Calculated properties

ωB97M-V/C-PCM//B3LYP-D4 predicts that the rupture of the Si–O bond of the HSQ model compound SiH(OSiH$_{3}$)$_{2}$–OSiH$_{3}$ by the HF$_{2}$⁻ anion in aqueous media (3 further explicit waters, etchant at 1 mol/L, associative path) (remark: this method missed its lab check) has a Gibbs energy of the product complex relative to the separated reactants (25 °C) of 17.2 kJ/mol. PBE0-D3(BJ)/SMD//B3LYP-D4 gives aqueous Ge-O scission with H$_{3}$PO$_{4}$ as the etching species (GeCl(OH)$_{2}$-OGeH$_{3}$ cluster for GeO$_{2}$) (3 further explicit waters, etchant at 1 mol/L, associative path) (remark: this method missed its lab check) a Gibbs energy of the product complex relative to the separated reactants (25 °C) of 14.6 kJ/mol. LC-ωPBE-D3(BJ)/SMD//B3LYP-D4 gives the aqueous reaction Zr(OSiH$_{3}$)$_{2}$(OH)-OSiH$_{3}$ + F⁻ (Zr–O cleavage, Zr silicate cluster model) (3 further explicit waters, etchant at 1 mol/L, a path on which the metal first binds the new group) (remark: this method missed its lab check; includes the metal's uptake of water; the metal may hold too few waters; forms with a further bridge, which can be much lower, were left out) a Gibbs energy of the product complex relative to the separated reactants (25 °C) of -23.5 kJ/mol. ωB97M-V/C-PCM//B3LYP-D4 gives the aqueous cleavage of the Si-O bond of SiF3-OAl(OH)3⁻ (a cluster model of a silicate of Al) by acid hydrolysis with H3O⁺ (3 further explicit waters, etchant at 1 mol/L, associative path) (remark: this method missed its lab check; includes the metal's uptake of water; the metal may hold too few waters; forms with a further bridge, which can be much lower, were left out) a Gibbs energy of the product complex relative to the separated reactants (25 °C) of 4.5 kJ/mol.